## (001) silicon with a SiO₂ overlayer, Si dangling bond (backed by three Si, a model of the Pb1 centre) near the interface, 0.6 Å into the Si from interface 2, total charge 0, reaction: Si• + H2 → Si-H + H
LC-ωPBE + transition-state theory with a kT/h prefactor results
remark: one path at one site in one model; the same calculation in HSE06 missed its lab check
log10 of the ZPE-corrected forward rate constant in s⁻¹ at 125 °C: 2.1
log10 of the ZPE-corrected forward rate constant in s⁻¹ at 400 °C: 6.7